Calculated properties

- V_N near the Al2O3/GaN(0001) interface, 6.2 Å into the GaN from interface 2, the N face, (000-1), of GaN against Al2O3, at a site bonded to 4 Ga: TASK (remark: one site in one model; one charge is only metastable; the same calculation in HSE06 missed its lab check) E_t − E_v (+3/+2), GaN -0.08 eV, E_t − E_v (+3/+1), GaN -0.16 eV, E_t − E_v (+2/+1), GaN -0.24 eV
- V_O near the interfaces of SiO2 on polar-terminated GaN, 2.5 Å into the amorphous SiO2 from interface 1, the Ga face, (0001), of GaN against SiO2, at a site bonded to 2 Si: DFT-HSE06 (remark: one site in one model; a lower state of another sort isn't counted; the defect moves or rebonds away from this site; a charge may be bound only by the small cell; this method missed its lab check) E_t − E_v (+2/0), GaN 1.67 eV, (+2/0) charge transition level below the CBM of GaN 1.54 eV, (+2/0) charge transition level above the a-SiO2 VBM 2.72 eV, E_C − E_t (+2/0, a-SiO2) 4.75 eV